First-principles data

1. CaPtGe (space group P213), (001) surface, 12.9 Å film: r2SCAN meta-GGA N(E) within ~0.2 eV of E$_{F}$ 0.431 states/eV per atom
2. Zn$_{3}$Ta (space group #194), (0001) face, 20.0 Å film: vdW-DF3-opt1 (remark: doubtful) N(E) within ~0.2 eV of E$_{F}$ 0.541 states/eV per atom
3. Sn$_{3}$Co$_{2}$RuSc$_{3}$ (space group #189), (10$\bar{1}$0) face, 6.4 Å film: r2SCAN meta-GGA N(E) within ~0.2 eV of E$_{F}$ 0.690 states/eV per atom, spin polarization near the Fermi level -22.09 %, maximum site-projected spin moment 1.147 μB
4. Mo$_{6}$V (space group #166): MS-PBEl N(E) within ~0.2 eV of E$_{F}$ 0.508 states/eV per atom
5. Bi$_{2}$Zn$_{2}$Ba (space group #164), (10$\bar{1}$1) face, 10.8 Å film: DFT (PBEsol) N(E) within ~0.2 eV of E$_{F}$ 0.043 states/eV per atom
6. Ni$_{4}$Rh (space group #87): optB88-vdW N(E) within ~0.2 eV of E$_{F}$ 1.504 states/eV per atom, spin polarization near the Fermi level -44.84 %, maximum site-projected spin moment 0.636 μB
7. Cu$_{7}$Ag$_{2}$ (space group #139): DFT-LDA N(E) within ~0.2 eV of E$_{F}$ 0.295 states/eV per atom
8. mu-Fe$_{7}$W$_{6}$, (10$\bar{1}$1) face, 12.0 Å film: DFT (PBEsol) N(E) within ~0.2 eV of E$_{F}$ 1.178 states/eV per atom, spin polarization near the Fermi level -11.63 %, maximum site-projected spin moment 2.241 μB
9. NiSe (space group #166), isolated sheet, 2 layers: r2SCAN meta-GGA N(E) within ~0.2 eV of E$_{F}$ 0.760 states/eV per atom
10. Pd$_{2}$NbZr$_{3}$ (space group #123), (110) face, 9.5 Å film: r²SCAN+D3(BJ) N(E) within ~0.2 eV of E$_{F}$ 1.182 states/eV per atom
11. Rh$_{2}$CaGe$_{2}$ (space group #139), (100) face, 6.2 Å film: DFT (PBEsol) N(E) within ~0.2 eV of E$_{F}$ 0.600 states/eV per atom
12. Sr2Pt3Zn6, (10-10) film, about 13 Å thick (on the ordered crystal's own axes), with Pd for the outermost Pt: DFT (PBEsol) N(E) within ~0.2 eV of E$_{F}$ 0.427 states/eV per atom
13. SnInCu$_{2}$ (space group #59), (001) face, 14.2 Å film: HSE06 hybrid DFT N(E) within ~0.2 eV of E$_{F}$ 0.304 states/eV per atom
14. Ga$_{4}$Ca$_{3}$Si$_{2}$ (space group #12), (001) face, 16.5 Å film: r2SCAN meta-GGA N(E) within ~0.2 eV of E$_{F}$ 0.252 states/eV per atom
15. InPd$_{2}$Zr (space group #123): DFT (PBEsol) N(E) within ~0.2 eV of E$_{F}$ 0.621 states/eV per atom, mean Fermi velocity ⟨v$_{F}$⟩ 3.564 10⁵ m/s
16. Cu$_{2}$Au (space group #139), (110) face, 8.6 Å film: WC N(E) within ~0.2 eV of E$_{F}$ 0.291 states/eV per atom
17. Cu$_{2}$PdY$_{3}$Mg$_{3}$ (space group #189), (10$\bar{1}$0) face, 12.8 Å film: r2SCAN meta-GGA N(E) within ~0.2 eV of E$_{F}$ 0.892 states/eV per atom
18. GeTe (space group #166), isolated sheet, 4 layers: rVV10 N(E) within ~0.2 eV of E$_{F}$ 0.054 states/eV per atom
19. IrSr$_{2}$Ge (space group #38), (110) face, 9.5 Å film: vdW-DF2 N(E) within ~0.2 eV of E$_{F}$ 0.592 states/eV per atom
20. ZnNiCoTi (space group #216), (110) face, 10.2 Å film: r²SCAN+rVV10 N(E) within ~0.2 eV of E$_{F}$ 0.646 states/eV per atom
21. AlCuIrZr (space group #216), (110) face, 4.4 Å film: MS1 N(E) within ~0.2 eV of E$_{F}$ 1.026 states/eV per atom
22. Ca2Mg3Y (space group P4/mmm): DFT (PBEsol) N(E) within ~0.2 eV of E$_{F}$ 1.036 states/eV per atom
23. Nb8Ru (space group I4/mmm), (101) surface, 6.1 Å film: r2SCAN meta-GGA N(E) within ~0.2 eV of E$_{F}$ 1.070 states/eV per atom
24. Al$_{2}$CuSe$_{4}$ (space group #121), (101) face, 19.1 Å film: DFT-LDA N(E) within ~0.2 eV of E$_{F}$ 0.674 states/eV per atom
25. Sn$_{4}$Ag (space group #125): r2SCAN meta-GGA (remark: doubtful) N(E) within ~0.2 eV of E$_{F}$ 0.398 states/eV per atom
26. Ga$_{2}$Au$_{2}$Y (space group #139), (100) face, 4.0 Å film: r2SCAN meta-GGA N(E) within ~0.2 eV of E$_{F}$ 0.623 states/eV per atom
27. Zr2B (space group R3m), (11-20) surface, 9.5 Å film: DFT-LDA (remark: doubtful: the cells may differ in a second way, such as a distortion that only some of them made, so their differences needn't come from the stated change) N(E) within ~0.2 eV of E$_{F}$ 0.995 states/eV per atom
28. AgBa$_{2}$Si, (11$\bar{2}$0) slab, about 9 Å thick (on the ordered crystal's own axes), with Zn for the outermost Ag: HSE03 N(E) within ~0.2 eV of E$_{F}$ 0.776 states/eV per atom
29. MgHfAs2 (space group R3m), (11-20) surface, 5.7 Å film: BEEF-vdW N(E) within ~0.2 eV of E$_{F}$ 0.320 states/eV per atom
30. TiF (space group #166), isolated sheet, 1 layer: r2SCAN meta-GGA N(E) within ~0.2 eV of E$_{F}$ 0.326 states/eV per atom
31. SnSr$_{2}$Sb$_{2}$ (space group #127), (100) face, 8.2 Å film: MS-B86bl N(E) within ~0.2 eV of E$_{F}$ 0.531 states/eV per atom
32. SrPd2P4 (space group I4/mmm), (100) surface, 3.4 Å film: DFT-LDA N(E) within ~0.2 eV of E$_{F}$ 0.313 states/eV per atom